Calculated properties

With r2SCAN, we obtain for hafnium titanate (HfTiO4) in P-4m2 (at 6 GPa) a lattice constant a of 3.452 Å, a lattice constant c of 5.078 Å, a density of 7.966 g/cm³, a mean distance to the nearest neighbour of 1.972 Å, a shortest distance from Ti to its first shell of neighbours of 1.949 Å and a longest distance from Ti to its first shell of neighbours of 1.949 Å. Experimentally, HfTiO4 (Pbcn) at ambient pressure has a density of 7.21 g/cm³.